First-principles data

- initially bare Rh(111), after adsorbing 5.4 H per nm², 0.75 nm² cell: r2SCAN+rVV10 (remark: from a provisional projection; its electronic state is in doubt; r2SCAN+rVV10's magnetism here may be an artefact) mean ICOHP of the intact Rh–Rh back bonds before modification, for surface Rh bonded to 1 H of the added atoms -1.27 eV, back-bond strength as mean ICOHP after modification, intact Rh–Rh bonds of surface Rh bonded to 1 added H -1.20 eV